Calculated properties

With PET-OMat-S (machine-learned potential), we obtain for MgPb₅S₂Se₃Te (#107) (remark: doubtful: the cell and its end members may not have kept one structure) a mixing enthalpy with respect to P4/mmm Pb₅MgSe₃S₃ and P4/mmm Pb₅MgTe₃Se₃ of 8.859 meV atom⁻¹.